DFT results

At the HSE06 ΔSCF on r2SCAN+rVV10 geometries level, a surface Zn atom (bonded to 3 O, and to S of the adsorbate; 1.4 Å below the adsorbate-free surface's top heavy atom) beside reacted EtSH (split into C2H5S (on Zn) and H2O (with OH from the slab, with no bond to the surface)) on hydroxylated wurtzite ZnO(10-10) (OH_t 3.0 nm⁻², OH_br 3.0 nm⁻², H2O 3.0 nm⁻²) (θ = 0.75 nm⁻²) (remark: its lab check passed, but had no case like this; other products may be lower) shows a core-level Zn 2p3/2 binding-energy shift (relative to the substrate's own line) of 0.01 eV.